Computed values

The (110) surface of Pt3Ag7 (space group Pmm2) (4.6 Å film) was studied in DFT (PBEsol), where its surface formation energy equals 1.27 J/m².